First-principles data

Task: estimate the r2SCAN+U result for MnFeF$_5$ (Pmma, orthorhombic).
Answer: density 3.67 g/cm³ and energy above competing phases 30 meV/atom

Q: What does r2SCAN+rVV10 give for PtHf$_2$S$_5$ (P$\bar{1}$, triclinic)?
A: The volume is 21.6 Å³ per atom.

Q: What does r2SCAN+U give for orthorhombic NdCoO$_3$?
A: The density is 7.74 g/cm³.
Experiment gives NdCoO3 (Pnma) a density of 7.738 g/cm³ (perovskite, from unit-cell volume).

Q: What does r2SCAN+rVV10 give for LaLuTe$_3$ (Cmcm, orthorhombic)?
A: The volume is 32.6 Å³ per atom.

Q: What does r2SCAN+U give for BeMnCrO$_4$ (P2$_1$/c, monoclinic)?
A: The largest atomic moment is 3.39 μB, the magnetisation is 0.72 T and the lead of parallel spins over the best other order is -18 meV per magnetic atom.

Task: estimate the DFT (r2SCAN) result for Ag$_3$VO$_4$ (P$\bar{4}$2$_1$c, tetragonal).
Answer: net magnetic moment 0.00 μB per atom

Task: estimate the r2SCAN+rVV10 result for PtWSe$_3$ (P2$_1$/c, monoclinic).
Answer: theoretical least direct gap 0.39 eV

Task: estimate the the RPA on formation and cohesion (on r2SCAN's orbitals) result for YHfPt$_6$ (R$\bar{3}$m, rhombohedral).
Answer: formation energy by the RPA -1.08 eV per atom and cohesive energy by the RPA 6.59 eV per atom

Task: estimate the r2SCAN+rVV10 result for Ir$_2$MoO$_7$ (Cmc2$_1$, orthorhombic).
Answer: formation energy -1.34 eV per atom

Q: What does DFT (r2SCAN) give for PtGaSi$_2$ (R$\bar{3}$m, rhombohedral)?
A: The density is 7.20 g/cm³, the energy above competing phases is 117 meV/atom, the cohesive energy is 4.77 eV/atom and the states at Fermi level is 0.26 per eV per atom.

Q: What does DFT (r2SCAN) give for BaPd$_6$TiSe$_2$S$_6$ (R$\bar{3}$, rhombohedral)?
A: The theoretical band gap is 0.00 eV.

Q: What does DFT (r2SCAN) give for YMgIr$_2$Zn$_2$ (Imm2, orthorhombic)?
A: The net magnetic moment is 0.00 μB per atom.

Task: estimate the r2SCAN+rVV10 result for K7Mg3Os2Ta2O12F9 (P4/nmm).
Answer: largest atomic moment 1.14 μB, magnetisation 0.00 T and lead of parallel spins over the best other order -172.5 meV per magnetic atom

Task: estimate the r2SCAN+U result for CoO (Pm$\bar{3}$n, cubic).
Answer: net magnetic moment 0.00 μB per atom

Task: estimate the r2SCAN+rVV10 result for MgSn$_2$Sb$_2$ (R$\bar{3}$m, rhombohedral).
Answer: bulk modulus 48 GPa

Q: What does DFT (r2SCAN) give for a (2 1 0) slab of Mg$_3$ZnO$_4$ (Pm$\bar{3}$m, cubic)?
A: The surface energy is 1.68 J/m².